DFT results

Task: estimate the HSE06 result for Sb substituting for Se in free-standing monolayer 2H-WSe2 (remark: such sites, shapes and spins missed their lab check).
Answer: nearest-neighbour Sb–W distance in charge state +1 2.79 Å, atomic charge of Sb by Bader partitioning, total charge +1 0.14 e, total spin magnetization for charge state 0 1 μ_B, nearest-neighbour Sb–W distance in charge state 0 2.75 Å, atomic charge of Sb by Bader partitioning, total charge 0 0.06 e and total spin magnetization for charge state -1 0.0 μ_B